Simulation summary

| Compound | System | Theory | Remark | log10 of the uptake selectivity for Mo(110) over SiO₂ (ratio of rates) at 150 °C |
|---|---|---|---|---|
| bare Mo(110) versus amorphous SiO2 with 4.1 OH per nm² | initial uptake of tricarbonyl(trimethylenemethane)ruthenium after the inhibitor acetylacetone (enol) (100 Pa; a layer with a one-molecule gap in each cell wherever it stays), precursor at 10 Pa | transition-state theory on r2SCAN+rVV10 (no better than guessing on published processes) | this method missed its lab check on sticking probabilities; first steps on ideal surfaces, not a film's selectivity; one patch of a glass that a learned potential made; the reference surface relaxed to a lower form; the slab has a lower form; this approach missed its lab check on selectivity; uptake on Mo(110) is rough | 3.5 |